According to rVV10, PbHgSe2 in No. 160 has a theoretical E_gap of 0.7 eV.
According to hybrid DFT (HSE06), Rh3AsP in No. 24 has a theoretical E_gap of 0.0 eV.
According to DFT (r2SCAN), ScInAl2N4 in No. 115 (at 10 GPa) has a lattice constant a of 3.225 Å, a c of 9.198 Å, a density of 4.683 g/cm^3, a mean nearest-neighbour distance of 1.936 Å, a shortest In nearest-neighbour distance of 2.108 Å and a distance from In to its farthest first-shell neighbor of 2.108 Å.
At the hybrid DFT (HSE06) level, MnCo2Ga3 in No. 123 (-3.6% biaxial strain in the (110) plane, other dimensions held) shows a density of electronic states g(E) within roughly 0.2 eV on either side of the Fermi level of 0.242 states/eV per atom, a spin polarization around the Fermi energy of -26.27 %, a maximum site-projected spin moment of 3.477 Bohr magnetons, a strain energy Es of 95.69 meV per atom and an average in-plane stress (tensile positive) of -11.99 GPa.
According to DFT (r2SCAN), ScInSe2 in P63/mmc (-2% biaxial strain in the (0001) plane) has a minimum optical phonon frequency ω_min at the Γ point (imaginary modes negative) of 35.74 1/cm.
At the PET-OMAD-S (machine-learned potential) level, MgHg2Se3 in No. 36 (remark: without LO-TO splitting) shows a highest phonon wavenumber at q = 0 (without LO–TO splitting) of 272 1/cm.
According to PET-OMat-S (machine-learned potential), BaScCu2Ge2 in No. 164 has a c44 of 31.87 GPa, an isotropic Poisson ratio (VRH) of 0.237, a vL (polycrystal) of 4.534 km s⁻¹, an aggregate shear-wave velocity VS of 2.662 km s⁻¹ and a Debye temperature from elastic constants of 318.1 K.
At the DD-RSH-CAM level, KZn2BSe3Cl2 in No. 155 shows a theoretical E_gap of 4.5 eV.
According to DFT (PBEsol), Sr2HfAlO6 in No. 225 has an average volume per atom of 12 Å³ per atom.
According to DFT (PBEsol), GaAlP2 in No. 115 (at 4.5 GPa) (remark: without LO-TO splitting) has a highest phonon wavenumber at q = 0 (without LO–TO splitting) of 462 1/cm.
At the Stillinger-Weber (force field) level, CdHg4S4Se in No. 160 shows a bulk modulus K of 65 GPa.
According to DFT (PBEsol), CaPdCuGa in No. 160 has a minimum optical phonon frequency ω_min at the Γ point (imaginary modes negative) of 83.02 1/cm, a phonon contribution to the basal-plane electrical resistivity at 300 K of 9.492 uOhm cm, a ρph(300 K) along c of 35.28 uOhm cm, a λe-ph of 0.484 and a 300 K electron mean free path of 8.301 nm.
At the hybrid DFT (HSE06) level, Y2PtPdP2 in No. 187 (remark: doubtful: it includes the strain energy of another functional's geometry) shows a formation energy of -1.5 eV per atom.
At the hybrid DFT (HSE06) level, Pd4Ge in No. 65 shows an average volume per atom of 16 Å³ per atom.
According to PET-OMat-S (machine-learned potential), Hg2CdSeTe2 in No. 8 has a bulk modulus K of 36 GPa.
At the N12 level, TaNb2Mo2Rh in No. 107 shows a density of electronic states g(E) within roughly 0.4 eV on either side of the Fermi level of 0.720 states/eV per atom.